First-principles data

Calculations on Te substituting for S in Pd2AgS3 in P-3m1 (1 in 18) with DFT (r2SCAN) yield a unit cell dimension a of 7.087 angstrom, a lattice parameter c of 5.190 angstrom, a ⟨dNN⟩ (dopant site, 4-fold coordination) of 2.664 angstrom and a relative change in volume per atom of 1.731 %.
Calculations on Pb substituting for Sn (site 3 of 6) in Sn6SiGe7 in R3m (5.56% Pb) with DFT (r2SCAN) yield a unit cell dimension a of 4.283 angstrom, a lattice parameter c of 73.80 angstrom, a ⟨dNN⟩ (dopant site, 4-fold coordination) of 2.745 angstrom and a relative change in volume per atom of 0.505 %.
Calculations on Sr3Ta2O7 in I4/mmm with DFT (r2SCAN) yield a unit cell dimension a of 4.015 angstrom and a lattice parameter c of 20.75 angstrom.
With hybrid DFT (HSE06), we obtain for the Si_{O} defect (next to 1 Ni) in Ba3NiO4 in R-3c (12.5% Si) a unit cell dimension a of 8.060 angstrom, a lattice parameter c of 17.06 angstrom, an average distance from the dopant site to its nearest neighbor of 2.070 angstrom and a relative change in volume per atom of 8.191 %.
Calculations on the Re_{Pd} defect (site 1 of 2) in D022 TaPd3 (1 in 27) with DFT (r2SCAN) yield a unit cell dimension a of 3.892 angstrom, a lattice parameter c of 8.033 angstrom, a ⟨dNN⟩ (dopant site, 12-fold coordination) of 2.766 angstrom and a relative change in volume per atom of 0.209 %.
Calculations on Mn substituting for Mg in wolframite-type MgWO4 in P2/c (1 in 4) with DFT (r2SCAN) yield a unit cell dimension a of 4.707 angstrom, a unit-cell parameter b of 5.702 angstrom, a lattice parameter c of 4.940 angstrom, a ⟨dNN⟩ (dopant site, 6-fold coordination) of 2.131 angstrom and a relative change in volume per atom of 1.084 %.
Calculations on Sc2HfB6 in P6/mmm with DFT (r2SCAN) yield a unit cell dimension a of 5.438 angstrom, a lattice parameter c of 3.505 angstrom, a density of 6.165 g/cm³, a mean NN distance of 2.046 angstrom and a shortest interatomic distance of 1.809 angstrom.
With DFT (r2SCAN), we obtain for the In_{Au} defect in Au (1 in 27) a unit cell dimension a of 4.134 angstrom, a ⟨dNN⟩ (dopant site, 12-fold coordination) of 2.924 angstrom and a relative change in volume per atom of 0.545 %.
With DFT (r2SCAN), we obtain for Rb substituting for K in K2Ag2GeSe4 in Fddd (on 1 of 8 sublattice sites) a unit cell dimension a of 6.654 angstrom, a unit-cell parameter b of 13.91 angstrom, a ⟨dNN⟩ (dopant site, 17-fold coordination) of 3.929 angstrom and a relative change in volume per atom of 1.132 %.
With r2SCAN+D3(BJ), we obtain for TaSn3S4Se4 in P2/m a unit cell dimension a of 6.509 angstrom, a unit-cell parameter b of 3.697 angstrom and a lattice parameter c of 12.08 angstrom.
Calculations on the Pb_{Na} defect in KNa2Au3As2 in R-3m (1 in 8) with DFT (r2SCAN) yield a unit cell dimension a of 5.834 angstrom, a ⟨dNN⟩ (dopant site, 14-fold coordination) of 3.423 angstrom and a relative change in volume per atom of 0.263 %.
With DFT (r2SCAN), we obtain for Sc8Te in P-62m a unit cell dimension a of 8.475 angstrom and a lattice parameter c of 3.539 angstrom.
Calculations on a vanadium atom occupying a S lattice site in GaS in R-3m (12.5% V) with r2SCAN+D3(BJ) yield a unit cell dimension a of 3.574 angstrom, a lattice parameter c of 21.94 angstrom, a ⟨dNN⟩ (dopant site, 3-fold coordination) of 2.572 angstrom and a relative change in volume per atom of -6.261 %.
With hybrid DFT (HSE06), we obtain for CuAlSSe in Cc a unit cell dimension a of 7.760 angstrom, a unit-cell parameter b of 7.761 angstrom, a lattice parameter c of 6.597 angstrom, a density of 4.136 g/cm³, a mean NN distance of 2.313 angstrom and an angle β between the conventional lattice vectors a and c of 125.5 °.
Calculations on the Ru_{Co} defect (4-fold site) in Co5B2P in Fmmm (1 in 20) with DFT (r2SCAN) yield a unit cell dimension a of 7.697 angstrom, a unit-cell parameter b of 7.707 angstrom, a lattice parameter c of 9.970 angstrom, a ⟨dNN⟩ (dopant site, 4-fold coordination) of 2.181 angstrom and a relative change in volume per atom of 1.269 %.
With DFT (r2SCAN), we obtain for the Si_{Ge} defect in Sc2CoAl4Ge2 in I4/mmm (1 in 8) a unit cell dimension a of 4.009 angstrom, a lattice parameter c of 18.76 angstrom, a ⟨dNN⟩ (dopant site, 9-fold coordination) of 2.772 angstrom and a relative change in volume per atom of -0.271 %.
Calculations on the Co_{Ti} defect (site 5 of 6) in Magnéli phase Ti5O9 (1 in 10) with DFT (r2SCAN) yield a unit cell dimension a of 5.597 angstrom, a unit-cell parameter b of 7.090 angstrom, a lattice parameter c of 8.479 angstrom, a ⟨dNN⟩ (dopant site, 6-fold coordination) of 2.060 angstrom and a relative change in volume per atom of -0.148 %.
Calculations on CuInGeO4 in Cc with DFT (r2SCAN) yield a unit cell dimension a of 6.556 angstrom, a unit-cell parameter b of 10.32 angstrom and a lattice parameter c of 6.203 angstrom.
With DFT (r2SCAN), we obtain for Zr4CuAs in P4/mcc a unit cell dimension a of 6.545 angstrom, a lattice parameter c of 5.471 angstrom, a density of 7.133 g/cm³, a mean NN distance of 2.784 angstrom and a shortest interatomic distance of 2.736 angstrom.
Calculations on Au4Ag3In2 in C2/m with DFT (r2SCAN) yield a unit cell dimension a of 9.001 angstrom, a unit-cell parameter b of 4.264 angstrom, a lattice parameter c of 8.840 angstrom, a density of 13.54 g/cm³, a mean NN distance of 2.902 angstrom and an angle β between the conventional lattice vectors a and c of 104.1 °.
Calculations on Sc substituting for Nb in Nb2Mo2C3 in C2/m (1 in 8) with DFT (r2SCAN) yield a unit cell dimension a of 10.43 angstrom, a unit-cell parameter b of 3.120 angstrom, a lattice parameter c of 5.380 angstrom, a ⟨dNN⟩ (dopant site, 5-fold coordination) of 2.269 angstrom and a relative change in volume per atom of 0.504 %.
Calculations on Sc3Ir3Ge2Si in P31m with DFT (r2SCAN) yield a unit cell dimension a of 6.647 angstrom and a lattice parameter c of 3.778 angstrom.
With DFT (r2SCAN), we obtain for SrZn2In in R3m a unit cell dimension a of 4.409 angstrom and a lattice parameter c of 17.88 angstrom.
With DFT (r2SCAN), we obtain for ZrCoGe in P4/nmm a unit cell dimension a of 3.814 angstrom, a lattice parameter c of 6.428 angstrom, a density of 7.913 g/cm³, a mean NN distance of 2.525 angstrom and a shortest interatomic distance of 2.406 angstrom.
Calculations on LaYInGa in P4mm with DFT (r2SCAN) yield a unit cell dimension a of 3.742 angstrom and a lattice parameter c of 7.620 angstrom.
Calculations on the In_{Cd} defect (site 2 of 2) in CdTe in Pmmn (1 in 12) with DFT (r2SCAN) yield a unit cell dimension a of 4.656 angstrom, a unit-cell parameter b of 14.40 angstrom, a lattice parameter c of 6.901 angstrom, a ⟨dNN⟩ (dopant site, 4-fold coordination) of 2.951 angstrom and a relative change in volume per atom of 0.869 %.
With DFT (r2SCAN), we obtain for the Zn_{Cu} defect (next to 2 Ag and 10 Cu) in NiAg2Cu5 in Pmmm (1 in 20) a unit cell dimension a of 2.682 angstrom, a unit-cell parameter b of 5.297 angstrom, a lattice parameter c of 7.258 angstrom, a ⟨dNN⟩ (dopant site, 12-fold coordination) of 2.674 angstrom and a relative change in volume per atom of 0.456 %.
With DFT (PBEsol), we obtain for the Sr_{Ba} defect in BaCeI4 in C2/c (1 in 4) a unit cell dimension a of 10.16 angstrom, a unit-cell parameter b of 14.80 angstrom, a lattice parameter c of 7.304 angstrom, a ⟨dNN⟩ (dopant site, 8-fold coordination) of 3.427 angstrom and a relative change in volume per atom of -1.248 %.
Calculations on the F_{O} defect (site 3 of 3) in Ca3SiO5 in P6_3mc (1 in 20) with hybrid DFT (HSE06) yield a unit cell dimension a of 7.183 angstrom, a lattice parameter c of 5.555 angstrom, an average distance from the dopant site to its nearest neighbor of 1.889 angstrom and a relative change in volume per atom of 0.783 %.
With DFT (r2SCAN), we obtain for the Mg_{Cd} defect in BaPt2Cd4 in P4_2/mnm (1 in 16) a unit cell dimension a of 8.426 angstrom, a lattice parameter c of 4.458 angstrom, a ⟨dNN⟩ (dopant site, 9-fold coordination) of 2.968 angstrom and a relative change in volume per atom of -0.276 %.
Calculations on Rb2NaAlH6 in Fm-3m with DFT (r2SCAN) yield a unit cell dimension a of 8.273 angstrom.
Calculations on the I_{Se} defect in NbW3S7Se in P3m1 (1 in 4) with rev-vdW-DF2 yield a unit cell dimension a of 3.225 angstrom, a lattice parameter c of 24.99 angstrom, a ⟨dNN⟩ (dopant site, 3-fold coordination) of 2.809 angstrom and a relative change in volume per atom of 1.007 %.